First-principles data

added Ru atom in a-TiO2, charge +2, Fermi level at mid-gap, mean over cells' lowest sites
functional: r2SCAN+rVV10 on r2SCAN geometries
remark: not checked against measurements; a learned potential made the glass
solution energy (against bulk Ru): -0.24 eV
solution energy (against a free Ru atom): -6.91 eV

non-crystalline SiO2, one Kr atom, at one cell's lowest site, centred 3.05 Å from the nearest atom of the undisturbed glass, closest contact Kr to O 3.13 Å
functional: rev-vdW-DF2 on r2SCAN+rVV10 geometries
remark: not checked against measurements; a learned potential made the glass
solution energy (from the free gas, negative if bound): -0.11 eV

added Al atom in a-Si4O5N2, charge +3, Fermi level at mid-gap, mean over cells' lowest sites
functional: r2SCAN+rVV10 on r2SCAN geometries
remark: not checked against measurements; a learned potential made the glass
solution energy (against bulk Al): 4.26 eV
solution energy (against a free Al atom): 0.52 eV

TiN [Fm-3m], boron trapped by the titanium vacancy, B next to 3 N, including the vacancy's formation, B taken from B2H6 with release of H2, removed Ti referred to the pure element
functional: RPBE on rescaled r2SCAN geometries
remark: not checked against measurements
solution energy (without zero-point energy): 4.10 eV
solution energy (with zero-point energy from r2SCAN): 3.82 eV